DFT results

formula & symmetry & method & elastic Debye temperature [K] \\
\hline
HfCuNi & I4mm, No. 107 & PBEsol & 321.1 \\